First-principles data

[r2SCAN+rVV10] Na3TlLa3YSe8 (#166): hydrogenic acceptor binding energy = 35.9 meV, acceptor Bohr radius = 13.6 angstrom, donor level depth E_C − E_D (hydrogenic model) = 54.8 meV, effective Bohr radius of a hydrogenic donor = 9.2 angstrom, total (electronic + ionic) dielectric constant ε_0 for screening of a point charge = 14.8
[r2SCAN+rVV10] MgScInSe4 (#74): hydrogenic acceptor binding energy = 83.2 meV, acceptor Bohr radius = 6.0 angstrom, donor level depth E_C − E_D (hydrogenic model) = 19.7 meV, effective Bohr radius of a hydrogenic donor = 26.0 angstrom, total (electronic + ionic) dielectric constant ε_0 for screening of a point charge = 13.9
[r2SCAN] MgAs2 (#98): hydrogenic acceptor binding energy = 34.5 meV, acceptor Bohr radius = 16.0 angstrom, donor level depth E_C − E_D (hydrogenic model) = 14.3 meV, effective Bohr radius of a hydrogenic donor = 38.8 angstrom, total (electronic + ionic) dielectric constant ε_0 for screening of a point charge = 12.9
[r2SCAN] MgCdAs4 (#22): hydrogenic acceptor binding energy = 19.1 meV, acceptor Bohr radius = 25.8 angstrom, total (electronic + ionic) dielectric constant ε_0 for screening of a point charge = 14.5
[r2SCAN] TiO2 (#12): hydrogenic acceptor binding energy = 3.3 meV, acceptor Bohr radius = 23.5 angstrom, total (electronic + ionic) dielectric constant ε_0 for screening of a point charge = 97.2
[r2SCAN] spinel CdIn2S4: hydrogenic acceptor binding energy = 154.01 meV, acceptor Bohr radius = 3.7 angstrom, donor level depth E_C − E_D (hydrogenic model) = 13.25 meV, effective Bohr radius of a hydrogenic donor = 42.9 angstrom, total (electronic + ionic) dielectric constant ε_0 for screening of a point charge = 12.6
[r2SCAN+rVV10] CsRbSnGeI4Br2 (#4): hydrogenic acceptor binding energy = 4.9 meV, acceptor Bohr radius = 58.5 angstrom, donor level depth E_C − E_D (hydrogenic model) = 10.2 meV, effective Bohr radius of a hydrogenic donor = 27.3 angstrom, total (electronic + ionic) dielectric constant ε_0 for screening of a point charge = 25.4
[r2SCAN] Au3AsS3 (#161): hydrogenic acceptor binding energy = 179.6 meV, acceptor Bohr radius = 4.3 angstrom, donor level depth E_C − E_D (hydrogenic model) = 60.5 meV, effective Bohr radius of a hydrogenic donor = 12.8 angstrom, total (electronic + ionic) dielectric constant ε_0 for screening of a point charge = 9.3